Computed values

Compound & Space group & Functional & Remark & Result \\
\hline
C$_2$Fe$_5$ & C2/c & DFT (r2SCAN) & elastically unstable & elastic tensor component C$_{11}$ 388 GPa; elastic tensor component C$_{12}$ 160 GPa; elastic tensor component C$_{13}$ 157 GPa; elastic tensor component C$_{22}$ 305 GPa; elastic tensor component C$_{23}$ 164 GPa; elastic tensor component C$_{33}$ 379 GPa \\
Ge5Si11 & Cm & DFT (r2SCAN) & - & elastic tensor component C$_{11}$ 186 GPa; elastic tensor component C$_{12}$ 28.7 GPa; elastic tensor component C$_{13}$ 52.5 GPa; elastic tensor component C$_{22}$ 185 GPa; elastic tensor component C$_{23}$ 54.7 GPa; elastic tensor component C$_{33}$ 160 GPa \\
huanghoite (BaC$_2$CeFO$_6$) & - & r2SCAN+U & - & elastic tensor component C$_{11}$ 157 GPa; elastic tensor component C$_{12}$ 59.2 GPa; elastic tensor component C$_{13}$ 44.3 GPa; elastic tensor component C$_{33}$ 104 GPa; elastic tensor component C$_{44}$ 28.9 GPa; elastic tensor component C$_{14}$ -11.7 GPa \\
B$_2$H$_2$In$_2$Na$_2$O$_{18}$P$_4$ & P2$_1$/c & DFT (r2SCAN) & - & elastic tensor component C$_{44}$ 39.9 GPa; elastic tensor component C$_{55}$ 35.1 GPa; elastic tensor component C$_{66}$ 31.6 GPa; elastic tensor component C$_{15}$ 0.8 GPa; elastic tensor component C$_{25}$ -1.4 GPa; elastic tensor component C$_{35}$ -9.4 GPa \\